* triclinic C8H6N2O2Te4 (space group P-1, #2): r²SCAN+D3(BJ) atomic volume 14.5 Å3/atom